crystal, symmetry, case, theory, remark, result
HfO2, Pca21, "Sc on Hf's site, charge 0, spin 1/2, about C1 symmetry, nucleus: O with 1 Sc at 2.16 Å and 2 Hf at 2.24 to 2.25 Å, with the most spin", PBEsol on HSE06 geometries, "a lower, rearranged state exists; the electron may be partly the host's own", isotropic ¹⁷O hyperfine constant A_iso -21.9 MHz; uniaxial hyperfine constant b of the oxygen-17 nucleus (A∥ = a + 2b) -79.8 MHz; electric quadrupole interaction constant eQV_zz/h of O-17 -8.08 MHz; Voronoi spin population of the atom 0.540 electrons
"interstitial F at a high-Σ asymmetric grain boundary in bcc Mo (Σ75, (3 -4 0)/(2 -11 10), 52.2°)", -, "position 92 in the MLIP stability order of 129 sites (most stable = 1), coverage of 0.67 solute atoms per nm²", r2SCAN, not checked against measurements, "segregation energy E_seg, referenced to the lowest-energy site in bulk Mo (negative means segregation is favorable) -0.89 eV"